DFT results

Formula & Symmetry & System & Method & Remark & Result \\
\hline
near-interface V_O–H complex for Al-doped HfO$_2$/SiO$_2$ on Si(001) & - & 0.5 Å into the amorphous SiO2 from interface 2, the first interface of SiO2 with HfO2 & DFT (r2SCAN) & one site in one model; includes a wider rearrangement of the stack; not checked against measurements & passivation energy relative to H$_2$ molecules (negative if exothermic) with the Fermi level at Si midgap -0.03 eV \\
h-BN & P63/mmc & vacancy of N, net spin 0 μB at charge +1 and 1 μB at charge 0 & hybrid DFT (HSE06) & such barriers missed their lab check, and real ones can be far lower & classical barrier for hole capture at charge state 0 (configuration-coordinate diagram) 2.06 eV; Marcus-theory energy barrier to hole capture, initial charge 0 2.40 eV \\
near-interface N_O plus H in an a-SiO$_2$/a-InGaZnO$_4$ stack & - & depth in a-InGaZnO$_4$ = 6.3 Å, relative to interface 2 & TASK & one site in one model; the passivant doesn't stay bonded at the defect; includes a wider rearrangement of the stack; an unsure charge correction; the same calculation in HSE06 missed its lab check & ε(+6/+2) − E$_{VBM}$, a-InGaZnO$_4$ 1.05 eV \\
β-Si$_3$N$_4$(0001) substrate with reactive-site densities of 6.0 NH$_2$/nm² and 6.0 NH/nm² & - & reaction N-Zr(NMe2)3* + NH3 → N-Zr(NH2)(NMe2)2* + HNMe2 (co-reactant's ligand exchange; following N-H* + Zr(NMe2)4 → N-Zr(NMe2)3* + HNMe2; the grafted Zr is bonded to one NH and one NH2 of the surface), 1.50 nm² slab cell & transition-state theory on r2SCAN+rVV10 & this method missed its lab check on barriers & log10 of the rate constant in s⁻¹ from the adsorbed state at 300 °C 4.6; log10 of the rate constant in s⁻¹ from the adsorbed state at 400 °C 5.7 \\
bare Ta(110) & - & Cl atom (bonded to 3 Ta of the surface; one of 2 alike) of the adsorbed product of the step WCl4* → WCl3* + Cl* (earlier: WCl5 dissociates at its bond to Cl), coverage 0.81 per nm² & PBEsol ΔSCF on r2SCAN+rVV10 geometries & its lab check passed, but had no case like this; the product may have lower forms & Cl 2p3/2 binding energy (referenced to the Fermi level, calibrated to one measured line) 199.74 eV \\
Cl adsorbed on Si-terminated PtSi(011) & - & with b < a < c, Cl loading of 1.3 atoms/nm², in its most stable site & BEEF-vdW on rescaled rev-vdW-DF2 geometries & the same calculation in rev-vdW-DF2 missed its lab check on pure metals & adsorption energy of Cl referenced to gaseous HCl minus ½ H$_2$, negative if exothermic -1.51 eV \\
WSi$_2$ & I4/mmm & substitutional Zr on the W site & optB86b-vdW on r2SCAN geometries & not checked against measurements; may not be converged with the cell's size & Zr impurity formation energy, referenced to bulk Zr and bulk W 0.23 eV \\
wurtzite AlN & P6$_3$mc & substitutional K on the Al site, charge -1, spin 1/2, about Cs symmetry, nucleus: Al with 4 N at 1.87 to 1.91 Å, 1.91 Å from the atom with the most spin & hybrid DFT (HSE06) & the isotropic part lacks core polarization & a$_{iso}$(²⁷Al) -21.9 MHz; ²⁷Al dipolar hyperfine coupling b (A$_∥$ = a$_{iso}$ + 2b) 0.81 MHz \\
adsorbed CH$_2$CCH(CH$_2$)O on Rh(100) & - & - & rev-vdW-DF2 & - & nearest surface Rh distance from adsorbate C 2.01 Å; nearest surface Rh distance from adsorbate H 2.01 Å; nearest surface Rh distance from adsorbate O 2.04 Å; longest C–C bond in the adsorbed species 1.52 Å; C–O bond length in the adsorbate 1.47 Å \\
rhenium at the [1$\bar{1}$0] tilt Σ11 (113) symmetric coincidence-site-lattice grain boundary in FCC Cu & - & 1 solute atom per 0.85 nm² & DFT (r2SCAN) & this method missed its lab check & segregation energy at the most stable site, relative to a substitutional site in bulk Cu (negative = favorable segregation) -0.09 eV \\
initially bare 4H-SiC(11-20), after adsorbing 3.7 Cl per nm² & - & 1.07 nm² cell & r2SCAN+rVV10 & - & average Bader charge, before surface modification, on surface Si atoms that receive 1 added Cl 2.76 e; Q$_{Bader}$ (mean, after modification) of surface Si bonded to 1 added Cl 2.96 e; average initial length of the Si–C back bonds left unbroken by the modification, for surface Si atoms that bond to 1 added Cl 1.796 Å; average backbond length to C after the modification for surface Si bound to 1 of the added Cl (intact backbonds only) 1.849 Å \\
hexagonal InN (P63mc) in which C substitutes for 2.78% of the In (dopant concentration 8.9×10²⁰ cm⁻³) & - & neutral-dopant supercell, cell held at the pristine r2SCAN lattice, mirror-only site symmetry, spin-orbit coupling omitted & LAK on r2SCAN geometries & not checked against measurements & Fermi level relative to the conduction band minimum 1.434 eV \\